Simulation summary

Task: estimate the PBE result for LiCdMn2Se4 (lithium cadmium manganese selenide) in I-4, tetragonal.
Answer: magnetic moment 0.00 μB/atom

Q: What does r²SCAN give for Na2LiFe2O5 (sodium lithium iron oxide) in P1, triclinic?
A: The magnetic moment is 0.10 μB/atom.